First-principles data

W4Tc in I4/m
functional: PBE
calculated band gap: 0.00 eV

LaSeBr in Pnma, orthorhombic
functional: r2SCAN+rVV10
mean atomic volume: 28.2 Å3/atom

CdGe₅Te₆ in Cm, monoclinic
functional: r2SCAN+rVV10
calculated density: 6.29 g/cm³
energy relative to competing phases: 47 meV atom⁻¹
crystal binding energy relative to isolated atoms: 3.15 eV atom⁻¹
density of states at the Fermi energy: 0.00 per eV per atom

In₂Mg₃Na in P4/mmm, tetragonal
functional: r²SCAN
300 K resistivity of 8-nm-wide square nanowires calculated with the r²SCAN functional: 14.5 μΩ cm

HgPb₂O₂Br₂ in C2/m, monoclinic
functional: r2SCAN+rVV10
remark: without LO-TO splitting
highest-frequency Γ mode without LO–TO splitting: 540 cm⁻¹

K2TlCl3 in C2/m
functional: r2SCAN+rVV10
mean atomic volume: 26.5 Å3/atom

Co₃Y₂Si₅ in C2/c, monoclinic
functional: r²SCAN
ΔHf: -0.71 eV atom⁻¹

GaLaSe₂ in R3̄m, rhombohedral
functional: r2SCAN, of the electrons alone, at long wavelengths
birefringence: 0.004
real part of the refractive index: 2.861

Na6H2TeS in Fm-3m
functional: r²SCAN
calculated density: 2.61 g/cm³
energy relative to competing phases: 48 meV atom⁻¹
crystal binding energy relative to isolated atoms: 2.43 eV atom⁻¹

LiMg4AlP4 in P3m1
functional: r²SCAN
calculated band gap: 1.07 eV

AlHgLaSe₄ in Ama2, orthorhombic
functional: r²SCAN
calculated density: 6.05 g/cm³
energy relative to competing phases: 22 meV atom⁻¹
crystal binding energy relative to isolated atoms: 3.86 eV atom⁻¹

NaAg3Te4 in Pnma
functional: r2SCAN+rVV10
magnetization M: 0.00 μB per atom

RhTeBr in Pnma, orthorhombic
functional: r2SCAN, quasi-harmonic to first order
mean linear thermal expansion coefficient at 300 K from r2SCAN: 15.6 10⁻⁶/K
thermodynamic Gruneisen parameter γth at T = 300 K from the r2SCAN meta-GGA: 1.28
r2SCAN thermal pressure coefficient at 300 K: 2.04 MPa/K
linear thermal expansion coefficient along the a axis at 300 K (r2SCAN): 40.5 10⁻⁶/K
axial thermal expansivity along b at T = 300 K from r²SCAN: -0.7 10⁻⁶/K
αc (300 K, r²SCAN): 6.9 10⁻⁶/K

Ti₃LuH₈ in Pm3̄m, cubic
functional: linear response in PBEsol
EPC constant λ: 0.29

Al₄PbBaO₈ in Imm2, orthorhombic
functional: r²SCAN
conduction-band effective mass: 1.13 m₀

LaAgTiO4 in P4/nmm
functional: r²SCAN
ΔHf: -2.81 eV atom⁻¹